Computed values

At the HSE06 on r2SCAN geometries level, an In atom (bonded to 5 O; 3.46 Å from the defect) at an O vacancy holding one H (charge -1; as H on metal; the missing O was bonded to 1 In, 1 Ga and 1 Zn; nearest metals In at 1.6 Å, Ga at 1.7 Å, Zn at 2.5 Å, Zn at 2.7 Å and Ga at 3.7 Å) in amorphous InGaZnO4 (a-InGaZnO4) (remark: such values missed their lab check, which had only other elements; a learned potential made the glass; metals trap two of the electrons, and in HSE06 such forms are almost never as stable as charge +1) shows a ¹¹⁵In NQCC (C_Q) of 203 MHz.